DFT results

[r2SCAN+rVV10] (110) Ga1 Sb1 surface, Ga1 Sb1 termination above Ga1 Sb1: outer atoms move out from slab middle (Sb) = 0.28 Å, outer atoms move out from slab middle (Ga) = -0.50 Å
[r2SCAN+rVV10] (010) I4 La1 Sr1 surface [C2/c], 2 I termination above Sr: outer atoms move out from slab middle (I) = -0.02 Å
[r2SCAN] NaBS2 [R-3c], (0001) surface, ending in NaBS2 over NaBS2: outer atoms move out from slab middle (Na) = -0.38 Å, outer atoms move out from slab middle (B) = 0.19 Å
[r2SCAN] (100) Co3 Fe1 Ga2 surface [P4/mmm], half a plane of FeGa₂ termination above 3 Co: outer atoms move out from slab middle (Fe) = -0.12 Å, outer atoms move out from slab middle (Ga) = -0.15 Å
[r2SCAN+U] (130) Ca1 O4 Ti2 surface [Cmcm], CaO termination above 2 O: outer atoms move out from slab middle (O) = 0.13 Å, outer atoms move out from slab middle (Ca) = -0.07 Å
[r2SCAN] (001) orthorhombic LaTiO₃ surface [Pnma], 2 O termination above O: outer atoms move out from slab middle (O) = -0.28 Å
[r2SCAN] (111) Tb3 Tl5 surface [Cmcm], Tl termination above Tl and Tb: outer atoms move out from slab middle (Tl) = -0.11 Å
[r2SCAN] (100) Cs1 Na2 Si17 surface [Fd3̄m], half a plane of Na termination above 2 Si: outer atoms move out from slab middle (Na) = -0.08 Å
[r2SCAN] (001) HfGa2-type TiAl₂ surface, Al termination above Ti: outer atoms move out from slab middle (Al) = 0.02 Å
[r2SCAN] (001) Er2 S4 Sr1 surface [Pnma], S termination above S and Sr: outer atoms move out from slab middle (S) = -0.05 Å
[r2SCAN+rVV10] (100) Al1 F4 H4 N1 surface [P4₂/mbc], F termination above H: outer atoms move out from slab middle (F) = -0.18 Å
[r2SCAN] (011̄2) Au2 Ba1 Mg1 Zn2 surface [P3̄m1], Au termination above BaMgZn₂: outer atoms move out from slab middle (Au) = -0.42 Å